DFT results

orthorhombic IrLaS₃ [#62] by r²SCAN → net spin moment 0.00 μ_B/atom
hexagonal CaO [#194], (112̄4) slab by r²SCAN → E_surf 1.33 J m⁻² [expt.: CaO (Fm-3m): mean surface energy = 1.3 J/m²]
rhombohedral AuClLi₂O₄Sc₂ [#166] by r²SCAN → volume per atom 12.5 A^3/atom
orthorhombic Ac₃AlO₆ [#36] by r2SCAN for the defects, against the other code's G0W0 band edges → p-type doping limit above the G0W0 VBM 1.51 eV